Calculated properties

At the r2SCAN level, Cr at the Ga position in luzonite Ga₀.₇₅Al₀.₂₅As in P4̄3m, no. 215 (ordered alloy) shows a closest chromium–arsenic distance, charge state +1 of 2.43 Å, a chromium displacement from the lattice site in the +1 charge state of 0.01 Å, a closest chromium–arsenic distance, charge state 0 of 2.45 Å, a chromium displacement from the lattice site in the 0 charge state of 0.13 Å, a closest chromium–arsenic distance, charge state -1 of 2.48 Å and a chromium displacement from the lattice site in the -1 charge state of 0.01 Å.